{"compound": "monoclinic V2Hf2O7", "space_group": "C2/m", "method": "DFT-PBEsol", "volume [Å³/atom]": 13.0}
{"compound": "Pb3Zn2S5", "space_group": "I4/mmm", "method": "HISS+SOC", "volume [Å³/atom]": 23.0}
{"compound": "orthorhombic Ti2BN", "space_group": "Cmcm", "system": "+3% uniaxial strain along [010]", "method": "DFT-r2SCAN", "volume [Å³/atom]": 10.3}
{"compound": "rhombohedral Hg2Zn3S2Te3", "space_group": "R3m", "system": "-1.5% uniaxial strain along [1-100]", "method": "DFT-r2SCAN", "volume [Å³/atom]": 27.4}